Calculations on trigonal RuCo₂NiGe₂ (space group P3m1) with DFT-HSE06 yield a theoretical electronic band gap of 0.00 eV.
With DFT-r2SCAN, we obtain for triclinic Ge₄RuP₄ (space group P1) (uniaxially strained by -2.25% along [100]) an average volume per atom of 17.9 A^3/atom.
With SOGGA11, we obtain for orthorhombic Ta₃SiC (space group Cmcm) an E_form of -0.70 eV/atom.
With BLYP, we obtain for MgZn3STe3 (space group Amm2) (remark: doubtful: the differences between the cells may be largely numerical noise or rounding) a me* of 0.10 m0.
With rigid-ion Morse (force field), we obtain for monoclinic gadolinium zirconate (space group C2/m) (remark: without LO-TO splitting) a highest Γ-point phonon frequency of 1024 cm⁻¹.
Calculations on orthorhombic Ba₂Mg₄CoPt (space group Amm2) (Amm2 configuration, 67% heteroatomic pairs) with SOGGA11 yield a theoretical electronic band gap of 0.00 eV.
Calculations on UOsGa5 (space group P4/mmm) (+3% biaxial strain in the (100) plane) with optB88-vdW+SOC yield a D(E) averaged from about 0.4 eV below to about 0.4 eV above EF of 0.843 states/eV per atom, a maximum local spin moment of 1.513 Bohr magnetons and a largest orbital moment magnitude on any atom of 1.587 Bohr magnetons.
With DFT-PBEsol, we obtain for AlB2-type tantalum diboride (space group P6/mmm) (+3.6% strain along the [112̄0] axis, no transverse cell relaxation) (remark: without LO-TO splitting) a highest Γ-point phonon frequency of 787 cm⁻¹.
Calculations on monoclinic Sr₂IrInO₆ (space group C2/m) with DFT-r2SCAN yield a magnetization M of 0.20 μB/atom.
With DFT-r2SCAN, we obtain for rhombohedral MnCr₂PbSe₆ (space group R3) a D(E) averaged from about 0.2 eV below to about 0.2 eV above EF of 0.298 states/eV per atom, a spin polarisation of the electronic states near the Fermi level of 79.47 % and a maximum local spin moment of 3.842 Bohr magnetons.
With DFT-PBEsol, we obtain for ZnInAsS (space group R3m) (remark: without LO-TO splitting) a highest Γ-point phonon frequency of 276 cm⁻¹.
With PET-OMAD-S (machine-learned potential), we obtain for rhombohedral Ge₇STe₆ (space group R3̄m) a shear modulus (VRH average) of 30.68 GPa, a VRH-averaged elastic modulus E of 77.31 GPa, an elastic modulus C11 of 92.14 GPa, an elastic modulus C12 of 26.99 GPa, an elastic modulus C13 of 42.38 GPa and an elastic modulus C33 of 75.47 GPa.